DFT results

Crystal & Case & Theory & Remark & Result \\
\hline
amorphous SiO2 with 4.1 OH per nm² & reaction [C6H5O]* + HfCl4 → Cl* + [C6H5O]HfCl3 at a full inhibitor layer of phenol (bound by phenol + OH* → C6H5O* + H2O; 4.1 per nm²), 1.45 nm² cell, gas at 10 Pa & transition-state theory on ωB97M-V//r2SCAN+rVV10 & not checked against measurements; one patch of a glass that a learned potential made; the slab has a lower form; with estimated vibrations & Arrhenius activation energy of the surface reaction starting from the adsorbed state at 250 °C 2.09 eV; log10 of the rate constant from the adsorbed state in s⁻¹ at 250 °C -8.5; base-10 logarithm of the reverse rate coefficient in s⁻¹ at 250 °C -1.3; log10[k$_{des}$(product) (s⁻¹)] at 250 °C 12.5; lg of the reactive collision probability at the surface at 250 °C -19.9 \\
clean (100)-oriented TiN surface & reaction Ru(chd)(CO)3 → Ru(chd)(CO)2* + CO* (Ru(chd)(CO)3 = tricarbonyl(1,3-cyclohexadiene)ruthenium) at a full inhibitor layer of 3-hexyne (bound by hexyne → C6H9* + ½ H2; 2.8 per nm²), less one molecule per cell,, A = 1.78 nm², P = 10 Pa & transition-state theory on r2SCAN+rVV10 & not checked against measurements; from a constrained structure, not a true saddle; with estimated vibrations & Arrhenius activation energy of the surface reaction starting from the adsorbed state at 250 °C 0.93 eV; log10 of the prefactor of the reaction from the adsorbed state in s⁻¹ at 250 °C 13.1; log10 of the rate constant from the adsorbed state in s⁻¹ at 250 °C 4.1; base-10 logarithm of the reverse rate coefficient in s⁻¹ at 250 °C 10.9; log10(r$_{fwd}$ / s⁻¹) per site at 250 °C, reverse reaction neglected -2.4 \\
bare CoSi2(111), ending in a Si-Co-Si trilayer & reaction Mo(CO)6 → Mo(CO)5* + CO*, 1.10 nm² cell, gas at 10 Pa & transition-state theory on rev-vdW-DF2//r2SCAN+rVV10 & this method missed its lab check on sticking probabilities; a higher saddle may lie on the way; a lower, reacted state exists; includes a rearrangement of the surface; other bonds change too; the adsorbed molecule has a nearly broken bond & Arrhenius activation energy of the surface reaction starting from the adsorbed state at 250 °C 0.15 eV; log10 of the rate constant from the adsorbed state in s⁻¹ at 250 °C 11.3; log10(r$_{fwd}$ / s⁻¹) per site at 250 °C, reverse reaction neglected -1.2 \\
Si$_{0.5}$Ge$_{0.5}$(100)-(2×1):H (1 H per dimer atom) & reaction PH2(tBu) → PH(tBu)* + H* (PH2(tBu) = (tert-butyl)phosphine), A = 1.22 nm², P = 10 Pa & transition-state theory on HSE06-D3(BJ)//r2SCAN+rVV10 & r2SCAN+rVV10 missed its lab check on sticking probabilities; one random arrangement of the alloy & Arrhenius activation energy of the surface reaction starting from the adsorbed state at 250 °C 0.84 eV; log10 of the rate constant from the adsorbed state in s⁻¹ at 250 °C 4.0; base-10 logarithm of the reverse rate coefficient in s⁻¹ at 250 °C 4.0; log10(r$_{fwd}$ / s⁻¹) per site at 250 °C, reverse reaction neglected -4.2 \\
a-HfO$_2$ with a surface OH coverage of 6.7 per nm² & reaction O-H* + SiH3(nBu) → O-SiH2(nBu)* + H2 (SiH3(nBu) = butylsilane), A = 1.19 nm², P = 10 Pa & transition-state theory on rev-vdW-DF2//r2SCAN+rVV10 & this method missed its lab check on sticking probabilities; a lower path may exist; one patch of a glass that a learned potential made & Arrhenius activation energy of the surface reaction starting from the adsorbed state at 250 °C 1.11 eV; log10 of the rate constant from the adsorbed state in s⁻¹ at 250 °C 0.2; base-10 logarithm of the reverse rate coefficient in s⁻¹ at 250 °C -6.9; lg of the reactive collision probability at the surface at 250 °C -11.3 \\
distorted cubic TaN(100), bare & reaction [C4H9O3P]H* + HfCl4 → [C4H9O3P]HfCl3* + HCl at a full inhibitor layer of butylphosphonic acid (bound by BuPO3H2 → PC4H10O3* + ½ H2; 5.2 per nm²), less one molecule per cell,, A = 1.54 nm², P = 10 Pa & transition-state theory on r2SCAN+rVV10 & not checked against measurements; from a constrained structure, not a true saddle; its electronic state is in doubt; the ideal slab's distortion is peculiar to this cell; the reference layer relaxed to a lower form; with estimated vibrations & Arrhenius activation energy of the surface reaction starting from the adsorbed state at 250 °C 1.89 eV; log10 of the prefactor of the reaction from the adsorbed state in s⁻¹ at 250 °C 11.6; log10 of the rate constant from the adsorbed state in s⁻¹ at 250 °C -6.6; lg of the reactive collision probability at the surface at 250 °C -19.2 \\
clean Ru(0001) & reaction [C2H3O2]* + HfCp2Me2 → Me* + [C2H3O2]Hf(C5H5)2Me* (HfCp2Me2 = bis(cyclopentadienyl)dimethylhafnium) at a full inhibitor layer of acetic acid (bound by AcOH → C2H3O2* + ½ H2; 7.6 per nm²), less one molecule per cell,, A = 1.57 nm², P = 10 Pa & transition-state theory on optB88-vdW//r2SCAN+rVV10 & not checked against measurements; an unconfirmed saddle; with estimated vibrations & Arrhenius activation energy of the surface reaction starting from the adsorbed state at 250 °C 1.84 eV; log10 of the rate constant from the adsorbed state in s⁻¹ at 250 °C -7.2; lg of the reactive collision probability at the surface at 250 °C -19.9 \\
clean Pt(111) & reaction C6H9* + H2O → hexyne + OH* at a full inhibitor layer of 3-hexyne (bound by hexyne → C6H9* + ½ H2; 3.0 per nm²), A = 1.67 nm², P = 10 Pa & transition-state theory on optB88-vdW//r2SCAN+rVV10 & r2SCAN+rVV10 missed its lab check on layers' densities and losses & Arrhenius activation energy of the surface reaction starting from the adsorbed state at 250 °C 1.70 eV; log10 of the rate constant from the adsorbed state in s⁻¹ at 250 °C -6.3; base-10 logarithm of the reverse rate coefficient in s⁻¹ at 250 °C 2.4; Arrhenius activation energy for desorption of the gaseous product at 250 °C 1.63 eV; log10[k$_{des}$(product) (s⁻¹)] at 250 °C 5.1; lg of the reactive collision probability at the surface at 250 °C -18.4 \\
hydroxylated hexagonal La2O3(0001), with 10.0 OH per nm² & reaction [C6H6N]* + MoO2Cl2 → Cl* + [C6H6N]MoO2Cl at a full inhibitor layer of aniline (bound by aniline + OH* → C6H6N* + H2O; 3.3 per nm²), 1.20 nm² cell, gas at 10 Pa & transition-state theory on HSE06-D3(BJ)//r2SCAN+rVV10 & not checked against measurements; from a constrained structure, not a true saddle; the constraint may raise the top; the slab has a lower form; the surface has many forms, and lower ones may exist; with estimated vibrations & Arrhenius activation energy of the surface reaction starting from the adsorbed state at 400 °C 0.37 eV; log10 of the rate constant from the adsorbed state in s⁻¹ at 400 °C 8.5; lg of the reactive collision probability at the surface at 400 °C -2.3 \\
hydroxylated rutile SnO2(110), with 4.7 terminal OH and 4.7 bridging OH per nm² & reaction O-H* + MoCl5 → O-MoCl4* + HCl at a full inhibitor layer of (dimethylamino)trimethylsilane (bound by SiMe3(NMe2) + H* → SiC3H9* + C2H7N; 2.3 per nm²), 1.29 nm² cell, gas at 10 Pa & transition-state theory on r2SCAN+rVV10 & not checked against measurements; a higher saddle may lie on the way; from a constrained structure, not a true saddle; sensitive to the slab's thickness; with estimated vibrations & Arrhenius activation energy of the surface reaction starting from the adsorbed state at 400 °C 1.75 eV; log10 of the prefactor of the reaction from the adsorbed state in s⁻¹ at 400 °C 12.1; log10 of the rate constant from the adsorbed state in s⁻¹ at 400 °C -1.0; lg of the reactive collision probability at the surface at 400 °C -15.7 \\
clean Co(0001) & reaction [C4H9O3P]H* + Hf(NMe2)4 → [C4H9O3P]Hf(NMe2)3* + HNMe2 (Hf(NMe2)4 = tetrakis(dimethylamido)hafnium) at a full inhibitor layer of butylphosphonic acid (bound by BuPO3H2 → PC4H10O3* + ½ H2; 5.4 per nm²), less one molecule per cell,, A = 1.47 nm², P = 10 Pa & transition-state theory on rev-vdW-DF2//r2SCAN+rVV10 & not checked against measurements; an unconfirmed saddle; with estimated vibrations & Arrhenius activation energy of the surface reaction starting from the adsorbed state at 250 °C 1.97 eV; log10 of the rate constant from the adsorbed state in s⁻¹ at 250 °C -9.1; lg of the reactive collision probability at the surface at 250 °C -24.1 \\
OH-terminated a-WO$_3$ (4.1 OH/nm²) as a model for tungsten native oxide & reaction O-H* + Ru(chd)(CO)3 → O-Ru(CO)3(chd·H)* (Ru(chd)(CO)3 = tricarbonyl(1,3-cyclohexadiene)ruthenium), A = 1.46 nm², P = 10 Pa & transition-state theory on r2SCAN+rVV10 & this method missed its lab check on sticking probabilities; a higher saddle may lie on the way; one patch of a glass that a learned potential made & Arrhenius activation energy of the surface reaction starting from the adsorbed state at 250 °C 0.72 eV; log10 of the prefactor of the reaction from the adsorbed state in s⁻¹ at 250 °C 11.8; log10 of the rate constant from the adsorbed state in s⁻¹ at 250 °C 4.9; base-10 logarithm of the reverse rate coefficient in s⁻¹ at 250 °C 5.6; log10(r$_{fwd}$ / s⁻¹) per site at 250 °C, reverse reaction neglected -2.2 \\
bare Cu(111) & reaction Ru(chd)(CO)3 → Ru(chd)(CO)2* + CO* (Ru(chd)(CO)3 = tricarbonyl(1,3-cyclohexadiene)ruthenium) at a full inhibitor layer of 3-hexyne (bound by hexyne → C6H9* + ½ H2; 2.7 per nm²), 1.48 nm² cell, gas at 10 Pa & transition-state theory on optB88-vdW//r2SCAN+rVV10 & not checked against measurements; with estimated vibrations & Arrhenius activation energy of the surface reaction starting from the adsorbed state at 250 °C 1.43 eV; log10 of the rate constant from the adsorbed state in s⁻¹ at 250 °C -1.3; base-10 logarithm of the reverse rate coefficient in s⁻¹ at 250 °C 5.2; log10(r$_{fwd}$ / s⁻¹) per site at 250 °C, reverse reaction neglected -10.0 \\
hydroxylated monoclinic ZrO2(-111), with 4.5 bridging OH per nm², carrying the product of O-H* + Mo(MeCp)(CO)2(NO) → O-Mo(CO)2(NO)* + MeCpH & reaction Mo(CO)2(NO)* + H2 → MoH(CO)2(NO)* + H* (with that H on an atom that held the fragment), A = 1.33 nm², P = 10 Pa & transition-state theory on HSE06-D3(BJ)//r2SCAN+rVV10 & not checked against measurements; the reference surface relaxed to a lower form & Arrhenius activation energy of the surface reaction starting from the adsorbed state at 250 °C 0.40 eV; log10 of the rate constant from the adsorbed state in s⁻¹ at 250 °C 5.6; base-10 logarithm of the reverse rate coefficient in s⁻¹ at 250 °C -0.3; log10(r$_{fwd}$ / s⁻¹) per site at 250 °C, reverse reaction neglected -1.2 \\
Ge(100)-(2×1), with one H on each dimer atom & reaction Ge-H* + AsH3 → Ge-AsH2* + H2, 1.28 nm² cell, gas at 10 Pa & transition-state theory on rev-vdW-DF2//r2SCAN+rVV10 & this method missed its lab check on sticking probabilities; a lower path may exist & Arrhenius activation energy of the surface reaction starting from the adsorbed state at 250 °C 1.55 eV; log10 of the rate constant from the adsorbed state in s⁻¹ at 250 °C -2.7; base-10 logarithm of the reverse rate coefficient in s⁻¹ at 250 °C -8.0; lg of the reactive collision probability at the surface at 250 °C -16.4 \\
amorphous Si$_3$N$_4$ with surface densities of 4.3 NH$_2$ and 4.3 NH per nm² & reaction N-H* + Hf(NMe2)4 → N-Hf(NMe2)3* + HNMe2 (Hf(NMe2)4 = tetrakis(dimethylamido)hafnium) at a full inhibitor layer of benzoic acid (bound by PhCOOH + NH2* → C7H5O2* + NH3; 4.3 per nm²), less one molecule per cell,, A = 1.16 nm², P = 10 Pa & transition-state theory on r2SCAN+rVV10 & not checked against measurements; a higher saddle may lie on the way; its edge-sharing tetrahedra may be unusually reactive; one patch of a glass that a learned potential made; the slab has a lower form; with estimated vibrations & Arrhenius activation energy of the surface reaction starting from the adsorbed state at 250 °C 3.54 eV; log10 of the prefactor of the reaction from the adsorbed state in s⁻¹ at 250 °C 8.6; log10 of the rate constant from the adsorbed state in s⁻¹ at 250 °C -25.6; base-10 logarithm of the reverse rate coefficient in s⁻¹ at 250 °C 7.9; lg of the reactive collision probability at the surface at 250 °C -38.8 \\